1. In-Ga-Zn oxide (amorphous, 4:2:3 metal atomic ratio), O atom (bonded to 2 In and 1 Zn; 3.54 Å from the defect) at an O vacancy (charge +2; the missing O was bonded to 2 In, 1 Ga and 1 Zn; nearest metals Ga at 2.1 Å, In at 2.4 Å, In at 2.5 Å, Zn at 2.7 Å and In at 3.0 Å): LAK on r²SCAN geometries (remark: such values missed their lab check; a learned potential made the glass) electric quadrupole coupling constant C_Q of the O-17 nucleus 5.08 MHz
2. amorphous Ga2O3, O atom (bonded to 4 Ga at 1.84 to 2.25 Å), defect-free, quenched sample 2: HSE06 on r²SCAN geometries (remark: such values missed their lab check; a learned potential made the glass) electric quadrupole coupling constant C_Q of the O-17 nucleus 4.47 MHz
3. amorphous InGaZnO4, O atom (of a hydroxyl; neighbours Ga at 1.91 Å (which has 5 O), In at 2.27 Å (6 O), In at 2.57 Å (6 O); H at 0.982 Å; 0.98 Å from the defect) at interstitial H (charge +1; as a hydroxyl; nearest metals Ga at 2.4 Å, In at 2.5 Å, In at 2.7 Å, In at 2.9 Å and In at 3.0 Å): LAK on r²SCAN geometries (remark: such values missed their lab check; a learned potential made the glass; the sign means little, as η is near 1) electric quadrupole coupling constant C_Q of the O-17 nucleus -5.19 MHz, EFG tensor asymmetry 0.87
4. amorphous In-Ga-Zn oxide (In:Ga:Zn = 2:2:1), O atom (bonded to 4 In at 2.07 to 2.32 Å), defect-free, quenched sample 7: r2SCAN meta-GGA (remark: such values missed their lab check; a learned potential made the glass) electric quadrupole coupling constant C_Q of the O-17 nucleus 1.41 MHz, EFG tensor asymmetry 0.82
5. In-Ga-Zn oxide (amorphous, 1:1:2 metal atomic ratio), O atom (bonded to 1 In, 1 Ga and 1 Zn; 2.62 Å from the defect) at interstitial H (charge -1; as a hydroxyl; nearest metals In at 2.5 Å, In at 2.6 Å, In at 2.8 Å, Zn at 2.8 Å and Ga at 3.0 Å): HSE06 on r²SCAN geometries (remark: such values missed their lab check; a learned potential made the glass; metals trap two of the electrons, and in HSE06 such forms are almost never as stable as charge +1; includes a lasting rearrangement of the glass) electric quadrupole coupling constant C_Q of the O-17 nucleus 5.95 MHz
6. non-crystalline In-Zn oxide of metal composition In:Zn = 1:5, O atom (bonded to 4 Zn; 2.89 Å from the defect) at interstitial H (charge +1; as a hydroxyl; nearest metals Zn at 2.4 Å, Zn at 2.5 Å, Zn at 2.5 Å, Zn at 2.6 Å and Zn at 2.7 Å): LAK on r²SCAN geometries (remark: such values missed their lab check; a learned potential made the glass; includes a lasting rearrangement of the glass) electric quadrupole coupling constant C_Q of the O-17 nucleus -2.05 MHz
7. non-crystalline In-Ga oxide of metal composition In:Ga = 3:1, O atom (bonded to 3 In and 1 Ga; 2.75 Å from the defect) at an O vacancy holding one H (charge -1; as H on metal; the missing O was bonded to 3 In and 1 Ga; nearest metals Ga at 1.3 Å, In at 1.7 Å, In at 2.6 Å, In at 2.6 Å and In at 3.7 Å): HSE06 on r²SCAN geometries (remark: such values missed their lab check; a learned potential made the glass; metals trap two of the electrons, and in HSE06 such forms are almost never as stable as charge +1) electric quadrupole coupling constant C_Q of the O-17 nucleus 3.51 MHz
8. amorphous In-Ga-Zn oxide (In:Ga:Zn = 2:1:1), O atom (bonded to 3 In and 1 Zn at 2.00 to 2.40 Å), defect-free, quenched sample 1: r2SCAN meta-GGA (remark: such values missed their lab check; a learned potential made the glass) electric quadrupole coupling constant C_Q of the O-17 nucleus 3.84 MHz, EFG tensor asymmetry 0.26
9. In-Ga-Zn oxide (amorphous, 10:1:1 metal atomic ratio), O atom (bonded to 3 In; 3.35 Å from the defect) at interstitial H (charge -1; as H on metal; nearest metals In at 1.7 Å, In at 2.2 Å, Zn at 2.3 Å, Zn at 3.4 Å and In at 3.5 Å): HSE06 on r²SCAN geometries (remark: such values missed their lab check; a learned potential made the glass; usually not the lowest form at this charge; includes a lasting rearrangement of the glass) electric quadrupole coupling constant C_Q of the O-17 nucleus 6.43 MHz
10. In-Ga-Zn oxide (amorphous, 5:1:6 metal atomic ratio), O atom (bonded to 4 In; 3.45 Å from the defect) at interstitial H (charge +1; as a hydroxyl; nearest metals Zn at 2.6 Å, Ga at 2.7 Å, Zn at 2.8 Å, Zn at 2.8 Å and In at 2.9 Å): r2SCAN meta-GGA (remark: such values missed their lab check; a learned potential made the glass) electric quadrupole coupling constant C_Q of the O-17 nucleus -1.53 MHz, EFG tensor asymmetry 0.77
11. non-crystalline In-Ga oxide of metal composition In:Ga = 2:1, O atom (bonded to 4 In at 2.09 to 2.28 Å), defect-free, quenched sample 1: r²SCAN with semicore states (remark: such values missed their lab check; a learned potential made the glass) electric quadrupole coupling constant C_Q of the O-17 nucleus 1.97 MHz
12. amorphous In-Ga-Zn oxide (In:Ga:Zn = 3:1:2), O atom (bonded to 3 In and 1 Zn; 3.56 Å from the defect) at interstitial H (charge -1; as a hydroxyl; nearest metals In at 2.6 Å, In at 2.6 Å, Ga at 2.7 Å, Zn at 2.8 Å and In at 3.1 Å): LAK on r²SCAN geometries (remark: such values missed their lab check; a learned potential made the glass; it may ionize in a larger cell; metals trap two of the electrons, and in HSE06 such forms are almost never as stable as charge +1) electric quadrupole coupling constant C_Q of the O-17 nucleus 2.18 MHz
13. amorphous In-Ga oxide (In:Ga = 1:1), O atom (bonded to 2 In and 1 Ga at 1.84 to 2.14 Å) (the lower in coupling of 2 such), defect-free, quenched sample 2: HSE06 on r²SCAN geometries (remark: such values missed their lab check; a learned potential made the glass; the sign means little, as η is near 1) electric quadrupole coupling constant C_Q of the O-17 nucleus -4.74 MHz
14. In-Ga-Zn oxide (amorphous, 1:3:2 metal atomic ratio), O atom (bonded to 3 Ga; 2.84 Å from the defect) at an O vacancy holding two H (charge +2; as one H on metal and a hydroxyl; the missing O was bonded to 2 Ga and 1 Zn; nearest metals Ga at 1.9 Å, Ga at 2.0 Å, Zn at 2.9 Å, Ga at 3.3 Å and Ga at 3.3 Å): HSE06 on r²SCAN geometries (remark: such values missed their lab check; a learned potential made the glass) electric quadrupole coupling constant C_Q of the O-17 nucleus 6.23 MHz
15. In-Ga-Zn oxide (amorphous, 2:1:3 metal atomic ratio), O atom (bonded to 1 In, 1 Ga and 2 Zn; 3.46 Å from the defect) at interstitial H (charge +1; as a hydroxyl; nearest metals Zn at 2.5 Å, Zn at 2.5 Å, In at 2.7 Å, Zn at 2.7 Å and In at 3.0 Å): LAK on r²SCAN geometries (remark: such values missed their lab check; a learned potential made the glass) electric quadrupole coupling constant C_Q of the O-17 nucleus -2.52 MHz
16. non-crystalline Ga-Zn oxide of metal composition Ga:Zn = 1:2, O atom (bonded to 2 Ga and 1 Zn; 3.06 Å from the defect) at an O vacancy (charge 0; the missing O was bonded to 2 Ga and 2 Zn; nearest metals Ga at 1.6 Å, Ga at 1.7 Å, Zn at 2.6 Å, Zn at 2.8 Å and Zn at 3.3 Å): HSE06 on r²SCAN geometries (remark: such values missed their lab check; a learned potential made the glass; includes a lasting rearrangement of the glass) electric quadrupole coupling constant C_Q of the O-17 nucleus 5.58 MHz